Simulation summary

Compound & Space group & Case & Method & Remark & Result \\
\hline
a bilayer of α-In2Se3-type In2S3 (fourfold side down) on α-In2Se3-type In2S3 (fourfold side up) in AcBbA AbBcA stacking & - & under a vertical pressure of 2 GPa, sites lettered from the bottom, anions in capitals & r2SCAN+rVV10 & not checked against measurements; a layer's own planes slip at some shifts, so it may keep its form only by symmetry & energy (enthalpy) relative to AcBbA BcCaB stacking 207.07 meV per unit cell; interlayer distance between facing atomic planes 3.458 Å \\
(101) surface of α-cristobalite SiO2 with 4.9 Q³ silanols/nm² & - & band of the bend of OH bonded to Si (mixed with the Si-O stretch of OH bonded to Si; the 3rd highest in wavenumber of 3 such; 2 modes per cell) at the reacting site after the step O-H* + Si(nPr)(OMe)3 → O-Si(OMe)3* + C3H8, 1.6 nm² cell & r2SCAN+rVV10 & the product may have lower forms & proportion of the band due to the named motion 45 % \\
polar o-HfO2 co-doped on the cation sublattice with Ca (3.12%) and Ta (6.25%) & - & stress-free, one quasi-random Hf29Ta2CaO64 cell, uniform polarization reversal with the polar and spacer layers swapping roles & DFT (LDA) & the same calculation in r2SCAN+rVV10 missed its lab check; another path to the same state is lower; real films switch at far lower fields & forward intrinsic coercive field (maximum-slope estimate from the switching path) 18.9 MV/cm; intrinsic coercive field from the maximum slope of the switching path, backward 18.7 MV/cm \\
2H-AlN & - & Hf_Al-V_N, charge -2, atom: Al with 3 N at 1.97 to 1.98 Å, 1.8 Å from the defect & DFT-r2SCAN & the vacancy's electrons may be shared out unevenly & QTAIM atomic charge of Al in the ground state 1.48 e; change in Al Bader charge relative to the perfect crystal -0.92 e \\
monoclinic ZrO2 & P21/c & La on Zr's site next to N on O's site, charge +1, spin 1/2, on the O site with 3 Zr at a mean 2.09 Å, about C1 symmetry, nucleus: O with 3 Zr at 2.08 to 2.17 Å, 2.62 Å from the atom with the most spin & r2SCAN on HSE06 geometries & in a test radical the isotropic part was over 25% off the all-electron value & ¹⁷O Fermi contact term -7.44 MHz; anisotropic ¹⁷O hyperfine coupling constant b (A∥ = a + 2b) -5.54 MHz \\
Ge(100)-(2×1), with one Cl on each dimer atom & - & O atom (in O4Ru; bonded to Ru, and to 2 Ge of the surface) of reacted RuO4 (inserted into a surface bond), coverage 0.78 per nm² & r2SCAN ΔSCF on r2SCAN+rVV10 geometries & not checked against measurements; other products may be lower & O 1s core-electron binding energy shift (ΔCEBE) relative to O bound to Ru in an isolated RuO4 molecule -2.26 eV; initial-state component of the O 1s binding energy shift with respect to O bound to Ru in gaseous RuO4 -0.17 eV; final-state contribution to the O 1s core-level shift relative to O bonded to Ru in gas-phase RuO4 -2.09 eV \\
Pd at the Ru(0001)/β-Si3N4(0001) coincidence interface & - & one solute atom per 1.58 nm², matched at 25:3 surface cells, rotated by 30°, Si3N4 strained by 2.6% and 2.6% & RPBE & the same calculation in r2SCAN missed its lab check; an idealized interface, with no sites tried inside the Si3N4; the fracture surfaces are metastable; includes a transfer of charge that parted faces wouldn't have & ΔW_sep per solute atom (Rice-Wang), solute on the Si3N4 fracture surface, negative for embrittlement 0.55 eV \\
Sb located at the Σ7 (321)[-111] symmetrical tilt grain boundary in body-centred cubic Mo & - & most stable site, one solute atom per 0.93 nm² & DFT-r2SCAN & - & r_min(Sb–Mo) measured from the solute 2.76 Å; Sb solute charge from Bader analysis -0.44 e; V_Voronoi of the Sb solute 19.3 Å³ \\
Ru/o-Hf0.5Zr0.5O2/Ru stack in short circuit ((111)-oriented Pca2_1 film, (0001)-oriented metal) & - & 6 cation planes thick, ordered alloy, hcp Ru strained to fit the film, abrupt single-domain model, polarization counted from cubic fluorite, with Zr in place of all the outermost cations at its top interface, at the bottom electrode & r2SCAN+rVV10 & this method missed its lab check; includes any change in the interface's bonding & change in electron barrier height on polarisation reversal (pointing away from the electrode minus towards it) -0.19 eV; λ_eff -0.024 Å \\
YAG (Y3Al5O12) & - & Li_Y, with the pure elements as reservoirs & r2SCAN with HSE06 band edges & not checked against measurements & defect formation energy E^f for a mid-gap Fermi level 6.63 eV; defect charge state q (EF at midgap) -2 e \\
pristine (001) facet of anatase TiO2 & - & etch step *TiBr3 + HBr(g) → *TiBr3-Br + H (on 1 O), where Br is shared with Ti (HBr splitting its H-Br bond; once the site has reacted with 3 HBr), 1.28 nm² cell & RPBE//r2SCAN+rVV10 & not checked against measurements; other bonds change too; the product isn't quite the equation's; the surface is metastable, as it has a lower form & ΔE from the separated reactants to the product -0.33 eV \\
unsupported 6-cation-layer (001) slab cleaved from ferroelectric o-Hf0.5Zr0.5O2 (Pca21) & - & polar axis c, Hf and Zr in alternate planes, 1×2 cell, with 2 × (OH⁻ added on the positive face and H⁺ added on the negative face), doped with 1 Ca for Hf and 1 O vacancy per 53 Å² cell, dopants in the outermost cation layer at the polarization's positive face & one-shot HSE06 on r2SCAN+rVV10 orbitals and geometries & not checked against measurements; includes a lasting rearrangement of the host; sensitive to the arrangement of H; the k-mesh can miss a band edge & ionisation energy EI on the P+ side 8.03 eV; ionization potential of the negatively polarized surface 6.23 eV; electron affinity χ of the positively poled surface 3.11 eV; χ (P⁻ surface) 1.31 eV; theoretical band gap (counting any surface states) 4.9 eV \\
(01-12) facet of InF3 & - & ligand transfer F* + Ga(NMe2)3 → NMe2* + GaF(NMe2)2, which hands NMe2 to a top In atom (originally bonded to 6 F), 1.17 nm² cell & r2SCAN+rVV10 & the saddle may be that of another motion & N-In separation at the saddle point (bond formed in the reaction) 2.09 Å; Ga-F separation at the saddle point (bond formed in the reaction) 1.80 Å; interatomic Ga-N distance in the activated complex (bond cleaved by the reaction) 3.83 Å; ω_imag at the TS, lower bound on its absolute value 37 1/cm \\
β-phase Si3N4 (0001) surface with areal densities of 6.0 NH2/nm² and 6.0 NH/nm² & - & gain peak (mostly the N-H stretch of weakly hydrogen-bonded NH bonded to two Si) in the infrared difference spectrum (after less before, reacting groups only, field normal to the surface, 20 cm-1 line width) of the step N-H* + SiCl4 → N-SiCl3* + HCl, 1.5 nm² cell & r2SCAN+rVV10 & not checked against measurements; the product may have lower forms & per-cell gain in infrared absorption intensity, given as that of one equally tall line 11 km/mol \\
Si–O bond cleavage in Si(OSiH3)(OH)2-OH (a cluster model of SiO2) by H2PO4⁻ in aqueous solution & - & 3 further explicit waters, etchant at 1 mol/L, associative path & ωB97M-V/C-PCM//B3LYP-D4 & this method missed its lab check & relative Gibbs energy of the pre-reactive complex (25 °C, separated reactants as zero) 1.6 kJ/mol; ΔG_TS1 relative to the sum of the isolated reactants (Si–O bond making, T = 25 °C) 33.7 kJ/mol; Gibbs free energy of the first intermediate (adduct) relative to the separated reactants at 25 °C 22.2 kJ/mol; ΔG(separated reactants → TS2) at 25 °C (H transfer) 39.7 kJ/mol; ΔG(IM2) relative to isolated reactants (adduct, T = 25 °C) 41.0 kJ/mol; free energy of the third transition state (Si-O bond breaking) with respect to the isolated reactants at 25 °C 42.8 kJ/mol \\
the aqueous oxidation of the Si-Si bond of SiH-Si under the dimer of a nine-atom cage cut from Si(100) and capped with H (a cluster model of silicon) by peracetic acid & - & 3 further explicit waters, etchant at 1 mol/L, multistep oxidation & ωB97M-V/SMD//B3LYP-D4 & this method missed its lab check; no saddle was found, so a constrained structure stands in for it & electronic energy of the first transition state (Si-O bond formation) relative to the separated reactants 31.5 kJ/mol \\